BEEF-vdW predicts that Sn4SiGe5 (R3m) has an electronic DOS in a window of about ±0.2 eV centered on the Fermi energy of 0.104 states/eV per atom.
r²SCAN+D3(BJ) predicts that Hf6TeSe3 (Amm2) (under biaxial strain of +0.5% in the (001) plane) has an electronic DOS in a window of about ±0.2 eV centered on the Fermi energy of 0.326 states/eV per atom, a strain energy per atom of 0.890 meV/atom and a mean in-plane stress σ∥ (positive = tensile) of 1.270 GPa.